Zr2Y [R-3m] | r2SCAN meta-GGA | density 5.725 g/cm3 | nearest-neighbor distance averaged over all atoms 3.194 Å | cell parameter a 3.358 Å | cell parameter along the c axis 24.18 Å | avg. NN distance at the Zr site (12 neighbors) 3.311 Å
Al3Cd5 [P4/mmm] | r2SCAN meta-GGA | density 6.688 g/cm3 | nearest-neighbor distance averaged over all atoms 3.013 Å | cell parameter a 6.066 Å | cell parameter along the c axis 4.339 Å | mean first-shell distance ⟨R⟩ for the Cd site 3.190 Å
rock-salt TaC [Fm-3m], +1.6% biaxial strain in the (110) plane | r2SCAN meta-GGA | density 14.12 g/cm3 | nearest-neighbor distance averaged over all atoms 2.238 Å | d_min(C–first shell) 2.238 Å | first-shell C bond distance (max.) 2.267 Å | out-of-plane strain normal to (110) -1.023 % [observed: unstrained TaC (NaCl type, Fm-3m): density = 14.5 g/cm³ (X-ray density)]
Zn2AlFe9 [P-3m1] | r2SCAN meta-GGA | density 7.566 g/cm3 | nearest-neighbor distance averaged over all atoms 2.574 Å | cell parameter a 5.151 Å | cell parameter along the c axis 6.306 Å | mean interatomic distance between zinc and its 12 nearest neighbouring atoms 2.575 Å | mean interatomic distance between aluminum and its 12 nearest neighbouring atoms 2.575 Å
Li2KCsO2 [Cm] | HSE06 hybrid DFT | density 3.317 g/cm3 | nearest-neighbor distance averaged over all atoms 2.185 Å | cell parameter a 11.17 Å | b-axis lattice constant 3.535 Å | cell parameter along the c axis 6.530 Å | cell angle beta (conventional cell) 122.2 degrees
Ga2InAs3 [Imm2] | r2SCAN meta-GGA | density 5.403 g/cm3 | nearest-neighbor distance averaged over all atoms 2.481 Å | cell parameter a 4.104 Å | b-axis lattice constant 12.32 Å | cell parameter along the c axis 5.823 Å | avg. NN distance at the As site (4 neighbors) 2.519 Å
Sn2V6O [P-3m1] | r2SCAN meta-GGA | density 7.373 g/cm3 | nearest-neighbor distance averaged over all atoms 2.172 Å | cell parameter a 5.710 Å | cell parameter along the c axis 4.460 Å | mean first-shell distance ⟨R⟩ for the V site 1.992 Å
SbInSe3 [R3c] | DFT (PBEsol) | density 5.720 g/cm3 | nearest-neighbor distance averaged over all atoms 2.705 Å | cell parameter a 7.120 Å | cell parameter along the c axis 18.79 Å | avg. NN distance at the Se site (3 neighbors) 2.766 Å [observed: SbInSe3 (α, orthorhombic): density = 6.07 g/cm³]
Cu2RuW [I-4m2] | r2SCAN meta-GGA | density 13.09 g/cm3 | nearest-neighbor distance averaged over all atoms 2.642 Å | cell parameter a 3.736 Å | cell parameter along the c axis 7.487 Å | avg. NN distance at the Cu site (12 neighbors) 2.644 Å
IrLiK2Br6 [P-3m1] | r2SCAN meta-GGA | density 4.200 g/cm3 | nearest-neighbor distance averaged over all atoms 2.712 Å | cell parameter a 7.303 Å | cell parameter along the c axis 6.478 Å | avg. NN distance at the K site (18 neighbors) 4.039 Å
PbGe4SSe4 [R3m] | DFT (PBEsol) | density 6.228 g/cm3 | nearest-neighbor distance averaged over all atoms 2.714 Å | cell parameter a 3.960 Å | cell parameter along the c axis 49.82 Å | avg. NN distance at the Pb site (3 neighbors) 2.808 Å
PdKRb2Cl6 [I4/m] | r2SCAN meta-GGA | density 2.961 g/cm3 | nearest-neighbor distance averaged over all atoms 2.668 Å | cell parameter a 7.263 Å | cell parameter along the c axis 11.25 Å | average Cl nearest-neighbor distance 2.429 Å